Computed values

1. CdZn₃S₄ [I4̄2m, tetragonal]: DFT-r2SCAN crystallographic density D_x 4.34 g/cm^3, ΔE vs. competing phases 11 meV/atom, energy of cohesion 3.09 eV per atom
2. YCuTe₂ [P3m1, trigonal]: r2SCAN+rVV10 crystallographic density D_x 6.10 g/cm^3, energy of cohesion 4.42 eV per atom
3. I-Cu2WS4 [I-42m]: r2SCAN+D4 crystallographic density D_x 4.91 g/cm^3, ΔE vs. competing phases 29 meV/atom
4. HfZr₂C₂ [C2/m, monoclinic]: DFT-r2SCAN crystallographic density D_x 8.27 g/cm^3, ΔE vs. competing phases 3 meV/atom, energy of cohesion 7.50 eV per atom, total DOS at the Fermi energy 0.37 per eV per atom
5. SrCaCu(PO₄)₂ [P1̄, triclinic]: r2SCAN+U crystallographic density D_x 3.89 g/cm^3, ΔE vs. competing phases 21 meV/atom
6. Ca₃NiSn₃ [C2/m, monoclinic]: DFT (LDA) crystallographic density D_x 5.21 g/cm^3, ΔE vs. competing phases 0 meV/atom, total DOS at the Fermi energy 0.39 per eV per atom
7. YPtIn4 [Cmcm]: DFT-r2SCAN crystallographic density D_x 8.93 g/cm^3, ΔE vs. competing phases 39 meV/atom, energy of cohesion 3.83 eV per atom, total DOS at the Fermi energy 0.23 per eV per atom
8. orthorhombic Sr₂ScGaO₅: DFT-r2SCAN crystallographic density D_x 4.82 g/cm^3, ΔE vs. competing phases -29 meV/atom, energy of cohesion 5.82 eV per atom
9. BaPdSi3 [I4mm]: DFT-PBEsol crystallographic density D_x 5.65 g/cm^3, ΔE vs. competing phases -53 meV/atom, total DOS at the Fermi energy 0.34 per eV per atom
10. GeSb₁₂O₂₀ [I23, cubic]: DFT-r2SCAN crystallographic density D_x 6.22 g/cm^3, ΔE vs. competing phases 64 meV/atom, energy of cohesion 4.14 eV per atom
11. NaSr₂AlP₃ [C2/m, monoclinic]: r2SCAN+rVV10 crystallographic density D_x 3.18 g/cm^3, ΔE vs. competing phases -12 meV/atom, energy of cohesion 3.85 eV per atom
12. MnZnSb [P2₁/m, monoclinic]: DFT-r2SCAN crystallographic density D_x 7.06 g/cm^3, ΔE vs. competing phases 39 meV/atom, energy of cohesion 2.53 eV per atom, total DOS at the Fermi energy 0.40 per eV per atom; vs experiment: MnZnSb (ZrSiSe type, P4/nmm): density 7.11 g/cm³ (refined occupancies Mn 0.889, Zn 0.942, X-ray diffraction)